DFT-r2SCAN run on Ga-Zn-O in the amorphous phase (Ga:Zn at. ratio 1:5), O atom (bonded to 4 Zn; 3.61 Å from the defect) at an O vacancy holding one H (charge -1; as H on metal; the missing O was bonded to 2 Ga and 1 Zn; nearest metals Ga at 1.4 Å, Ga at 1.6 Å, Zn at 1.7 Å, Zn at 3.2 Å and Zn at 3.3 Å) (remark: such values missed their lab check; a learned potential made the glass; it may ionize in a larger cell; metals trap two of the electrons, and in HSE06 such forms are almost never as stable as charge +1) finished: ¹⁷O C_Q = 4.54 MHz, EFG tensor asymmetry = 0.21
HISS run on wurtzite GaN (space group P63mc), Be on Ga's site next to a vacancy of Ga, net spin 2 μB at charge 0 and 3 μB at charge -1 (remark: the same atoms are lower as another defect; may be a broken-symmetry spin state; the spin is unsure; such values missed their lab check) finished: vertical PL energy, conduction band electron captured by the defect at q = 0 = 1.81 eV, vertical photoionization energy for electron emission from charge state -1 = 3.21 eV, vertical emission energy for radiative capture of a hole by the defect in charge state -1 = 0.85 eV, E_abs for hole photoemission to the valence band from q = 0 (vertical) = 2.25 eV